First-principles data

[r2SCAN meta-GGA] LiMgSb [F-43m], (111) surface: surface formation energy = 0.74 J/m²
[DFT-LDA] TaSn2 [Fddd], (111) surface: surface formation energy = 1.45 J/m²
[r2SCAN meta-GGA] monoclinic CaTm2Te4 [P2/m], (001) face: surface formation energy = 0.43 J/m²
[r2SCAN meta-GGA] Ta2NiGe [P21/m], (001) surface, no spin: surface formation energy = 2.47 J/m²
[r2SCAN+rVV10] orthorhombic K2Th2Se5 [Cmcm], (010) face (remark: may be polar): surface formation energy = 0.67 J/m²
[r2SCAN meta-GGA] cubic TiTa2Mo [F-43m], (210) face: surface formation energy = 2.53 J/m²
[r2SCAN meta-GGA] orthorhombic Cs2LiNbO4 [Cmc21], (010) face: surface formation energy = 0.16 J/m²
[r2SCAN meta-GGA] cubic LiPd2Be [Fm-3m], (100) face: surface formation energy = 1.53 J/m²
[r2SCAN meta-GGA] trigonal ordered EuIn1.5Al0.5 [P3m1], (10-12) face: surface formation energy = 0.84 J/m²
[r2SCAN meta-GGA] tetragonal Mn2FeAl3 [P4/mmm], (001) face: surface formation energy = 2.25 J/m²
[r2SCAN+rVV10] cubic Cd3BeSe4 [P-43m], (110) face: surface formation energy = 0.49 J/m²
[r2SCAN meta-GGA] PmAlSi [I41md], (101) surface: surface formation energy = 1.30 J/m²
[r2SCAN meta-GGA] La12Y11AlO24(O2)12 [Cm], (001) surface: surface formation energy = 0.75 J/m²
[r2SCAN meta-GGA] cuprite cuprous oxide, (221) face: surface formation energy = 1.00 J/m²
[r2SCAN+rVV10] cubic Li2PtSb [F-43m], (110) face: surface formation energy = 0.92 J/m²
[r2SCAN meta-GGA] Mn3Ga [I4/mmm], (001) surface: surface formation energy = 1.65 J/m²
[r2SCAN meta-GGA] monoclinic Cu2CdGeSe3S [Cm], (11-2) face: surface formation energy = 0.45 J/m²
[r2SCAN meta-GGA] orthorhombic BaZrTe3 [Pnma], (001) face: surface formation energy = 0.39 J/m²
[r2SCAN meta-GGA] orthorhombic lithium nickel vanadate [Imma], (001) face (remark: may be polar): surface formation energy = 2.09 J/m²
[r2SCAN meta-GGA] tetragonal CuCd2AlS4 [I-42m], (101) face (remark: may be polar): surface formation energy = 0.71 J/m²
[r2SCAN meta-GGA] rhombohedral Fe2Co2Ge [R-3m], (0001) face: surface formation energy = 2.15 J/m²
[r2SCAN meta-GGA] tetragonal Pr2CuAg [P4/mmm], (001) face: surface formation energy = 1.07 J/m²
[r2SCAN meta-GGA] monoclinic HfTi2O6 [C2/m], (001) face: surface formation energy = 1.01 J/m²
[r2SCAN meta-GGA] tetragonal Ag2ZnSiTe4 [I-4], (100) face (remark: perhaps lowered by a distortion): surface formation energy = 0.35 J/m²